crystal, symmetry, theory, remark, refractive index, birefringence
Na2W2O7, Cmce, DFT-LDA, "of the electrons alone, at long wavelengths", 1.84, 0.226